Crystal, Case, Method, Remark, Proton-to-deuteron diffusion coefficient ratio at 100 °C, Proton-to-deuteron diffusion coefficient ratio at 200 °C, Proton-to-deuteron diffusion coefficient ratio at 300 °C, Proton-to-deuteron diffusion coefficient ratio at 400 °C
H interstitial in amorphous Ga-Zn-O (Ga:Zn = 1:1), 162-atom sample no. 3, r2SCAN + transition-state theory, a learned potential made the glass; not checked against measurements, 1.9, 1.7, 1.6, 1.5
interstitial H in amorphous Ga2O3, 180-atom sample no. 3, r2SCAN + transition-state theory, a learned potential made the glass; not checked against measurements, 2.6, 1.9, 1.6, 1.5